Simulation summary

PBE0-D3(BJ) predicts that the gas-phase reaction Cu(hfac)(OH2) → Cu(hfac) + H2O (hfac: hexafluoroacetylacetonato) has a Cu-O bond length to the leaving ligand in the reactant of 1.948 Å, a Wiberg-Mayer bond order to the leaving group (total) of 0.24, a relaxed force constant of the bond that breaks of 108 N/m, a Bader charge of the leaving ligand in the reactant of 0.09 e and an electronic dissociation energy to unrelaxed fragments of 109 kJ/mol.
PBE0-D3(BJ) predicts that the gas-phase reaction CuCp(thf) → CuCp + THF (thf: tetrahydrofuran) has a Cu-O bond length to the leaving ligand in the reactant of 1.944 Å, a Wiberg-Mayer bond order to the leaving group (total) of 0.24, a relaxed force constant of the bond that breaks of 129 N/m, a Bader charge of the leaving ligand in the reactant of 0.07 e and an electronic dissociation energy to unrelaxed fragments of 130 kJ/mol.
PBE0-D3(BJ) predicts that the gas-phase reaction Cu(acac)(thf) → Cu(acac) + THF (acac: acetylacetonato, thf: tetrahydrofuran) has a Cu-O bond length to the leaving ligand in the reactant of 1.939 Å, a Wiberg-Mayer bond order to the leaving group (total) of 0.22, a relaxed force constant of the bond that breaks of 111 N/m, a Bader charge of the leaving ligand in the reactant of 0.07 e and an electronic dissociation energy to unrelaxed fragments of 111 kJ/mol.
PBE0-D3(BJ) gives the gas-phase reaction Cu(OMe) → Cu + OMe a Cu-O bond length to the leaving ligand in the reactant of 1.766 Å, a Wiberg-Mayer bond order to the leaving group (total) of 0.69, a relaxed force constant of the bond that breaks of 297 N/m, a Bader charge of the leaving ligand in the reactant of -0.56 e and an electronic dissociation energy to unrelaxed fragments of 233 kJ/mol.
PBE0-D3(BJ) predicts that the gas-phase reaction Cu(acac)2 → Cu(acac) + acac (acac: acetylacetonato) has a Cu-O bond length to the leaving ligand in the reactant of 1.911 Å, a Wiberg-Mayer bond order to the leaving group (total) of 0.58, a Bader charge of the leaving ligand in the reactant of -0.62 e and an electronic dissociation energy to unrelaxed fragments of 403 kJ/mol.
PBE0-D3(BJ) predicts that the gas-phase reaction Cu(hfac)(vtms) → Cu(vtms) + hfac (hfac: hexafluoroacetylacetonato, vtms: vinyltrimethylsilane) has a Cu-O bond length to the leaving ligand in the reactant of 1.941 Å, a Wiberg-Mayer bond order to the leaving group (total) of 0.42, a Bader charge of the leaving ligand in the reactant of -0.76 e and an electronic dissociation energy to unrelaxed fragments of 544 kJ/mol.